Computed values

Crystal & Space group & Case & Method & Result \\
\hline
(110) Hg$_{2}$SSe surface & I$\bar{4}$2d, tetragonal & 10.6-Å-thick slab & HISS & calculated minimum direct band gap 1.421 eV \\
(11$\bar{2}$0) Ga$_{4}$BAs$_{4}$Sb surface & R3m, rhombohedral & 5.9-Å-thick slab & r2SCAN & calculated minimum direct band gap 0.431 eV \\
K$_{2}$AgCoH$_{6}$ & P$\bar{3}$m1, trigonal & - & HSE06 & calculated minimum direct band gap 3.392 eV; hole effective mass (harmonic mean over directions) 1.413 m_e \\
LuInI$_{6}$ & C2, monoclinic & - & HSE06+D3 & calculated minimum direct band gap 2.674 eV; hole effective mass (harmonic mean over directions) 1.128 m_e \\